Simulation summary

r²SCAN gives tetragonal BaNi₂P₄ a mean Bader basin volume (Ba) of 23.9 Å³, a mean Bader basin volume (Ni) of 13.3 Å³ and a mean Bader basin volume (P) of 18.1 Å³.

r²SCAN predicts that Y₃O₂N (space group Pnma) has a mean Bader basin volume (Y) of 13.8 Å³, a mean Bader basin volume (O) of 13.5 Å³ and a mean Bader basin volume (N) of 15.9 Å³.

r²SCAN gives MgZnO2 (space group Pmc21) a mean Bader basin volume (Mg) of 5.0 Å³, a mean Bader basin volume (Zn) of 10.7 Å³ and a mean Bader basin volume (O) of 15.7 Å³.

r2SCAN+rVV10 gives BaInBi₂ (space group P4/nmm) a mean Bader basin volume (Ba) of 29.0 Å³, a mean Bader basin volume (In) of 27.3 Å³ and a mean Bader basin volume (Bi) of 41.5 Å³.

r²SCAN predicts that NiPd₃ (space group Cmcm) has a mean Bader basin volume (Ni) of 11.2 Å³.

r2SCAN+rVV10 predicts that scandium monotelluride (space group P4/nmm) has a mean Bader basin volume (Sc) of 12.8 Å³ and a mean Bader basin volume (Te) of 37.3 Å³.

r²SCAN predicts that PbCeF₆ (space group P2/c) has a mean Bader basin volume (Pb) of 20.9 Å³, a mean Bader basin volume (Ce) of 14.5 Å³ and a mean Bader basin volume (F) of 14.3 Å³.

r2SCAN+rVV10 predicts that KIn₄I₅ (space group I4/m) has a mean Bader basin volume (K) of 22.4 Å³, a mean Bader basin volume (In) of 32.5 Å³ and a mean Bader basin volume (I) of 52.2 Å³.

r2SCAN+U gives NiFe₂Ti₃(PO₄)₆ (space group P1) a mean Bader basin volume (Ni) of 8.5 Å³, a mean Bader basin volume (Fe) of 11.0 Å³, a mean Bader basin volume (Ti) of 6.8 Å³, a mean Bader basin volume (P) of 2.8 Å³ and a mean Bader basin volume (O) of 15.2 Å³.

r²SCAN predicts that Cd(BF4)2 (space group C2/c) has a mean Bader basin volume (Cd) of 13.6 Å³, a mean Bader basin volume (B) of 1.0 Å³ and a mean Bader basin volume (F) of 14.5 Å³.

r²SCAN predicts that Y₂Rh₃PdGe₄ (space group P4̄m2) has a mean Bader basin volume (Y) of 15.5 Å³, a mean Bader basin volume (Rh) of 20.4 Å³, a mean Bader basin volume (Pd) of 19.2 Å³ and a mean Bader basin volume (Ge) of 16.4 Å³.

r²SCAN gives Hf2Co12P7 (space group P-6) a mean Bader basin volume (Hf) of 12.3 Å³, a mean Bader basin volume (Co) of 10.0 Å³ and a mean Bader basin volume (P) of 13.3 Å³.

r2SCAN+rVV10 predicts that Rb₄Fe₂S₅ (space group P1̄) has a mean Bader basin volume (Rb) of 28.3 Å³, a mean Bader basin volume (Fe) of 11.9 Å³ and a mean Bader basin volume (S) of 34.7 Å³.

r²SCAN predicts that Y2Rh3ZnSi4 (space group P-4m2) has a mean Bader basin volume (Y) of 14.8 Å³, a mean Bader basin volume (Rh) of 21.3 Å³, a mean Bader basin volume (Zn) of 13.9 Å³ and a mean Bader basin volume (Si) of 14.6 Å³.

r2SCAN+rVV10 gives C14H12CuN6NiO2 (space group C2/c) a mean Bader basin volume (Cu) of 9.6 Å³, a mean Bader basin volume (Ni) of 12.8 Å³, a mean Bader basin volume (C) of 10.4 Å³, a mean Bader basin volume (O) of 17.9 Å³, a mean Bader basin volume (N) of 17.5 Å³ and a mean Bader basin volume (H) of 4.3 Å³.

r2SCAN+rVV10 predicts that C₂₆H₁₆N₂S₂ (space group P1̄) has a mean Bader basin volume (C) of 10.2 Å³, a mean Bader basin volume (H) of 6.4 Å³, a mean Bader basin volume (N) of 15.9 Å³ and a mean Bader basin volume (S) of 24.7 Å³.

r2SCAN+rVV10 predicts that C₉H₅CrNO₄ (space group P2₁/c) has a mean Bader basin volume (N) of 11.6 Å³, a mean Bader basin volume (H) of 6.0 Å³, a mean Bader basin volume (Cr) of 8.0 Å³, a mean Bader basin volume (C) of 9.8 Å³ and a mean Bader basin volume (O) of 17.5 Å³.

r²SCAN predicts that MgZrZnIn (space group Pmmm) has a mean Bader basin volume (Mg) of 6.6 Å³, a mean Bader basin volume (Zr) of 18.9 Å³, a mean Bader basin volume (Zn) of 23.5 Å³ and a mean Bader basin volume (In) of 29.3 Å³.

r2SCAN+rVV10 gives RbInAl₂Br₈ (space group R3̄) a mean Bader basin volume (Rb) of 30.8 Å³, a mean Bader basin volume (In) of 32.7 Å³, a mean Bader basin volume (Al) of 5.3 Å³ and a mean Bader basin volume (Br) of 41.5 Å³.

r2SCAN+rVV10 gives Tl2AgSbSe4 (space group C2) a mean Bader basin volume (Tl) of 29.8 Å³, a mean Bader basin volume (Ag) of 23.0 Å³, a mean Bader basin volume (Sb) of 21.8 Å³ and a mean Bader basin volume (Se) of 32.4 Å³.

r²SCAN gives LaY₂Rh₉ (space group R3̄m) a mean Bader basin volume (La) of 19.6 Å³, a mean Bader basin volume (Y) of 14.6 Å³ and a mean Bader basin volume (Rh) of 17.8 Å³.

r²SCAN predicts that La₂Fe₅Co₁₂ (space group R3̄m) has a mean Bader basin volume (La) of 19.5 Å³, a mean Bader basin volume (Fe) of 11.7 Å³ and a mean Bader basin volume (Co) of 13.3 Å³.

r²SCAN predicts that CaSc2Cu4Si4 (space group Immm) has a mean Bader basin volume (Ca) of 12.6 Å³, a mean Bader basin volume (Sc) of 10.8 Å³, a mean Bader basin volume (Cu) of 14.7 Å³ and a mean Bader basin volume (Si) of 19.7 Å³.

r²SCAN gives ordered Sr₀.₅Ca₁.₅Ga (space group Pmc2₁) a mean Bader basin volume (Sr) of 23.6 Å³, a mean Bader basin volume (Ca) of 17.8 Å³ and a mean Bader basin volume (Ga) of 54.2 Å³.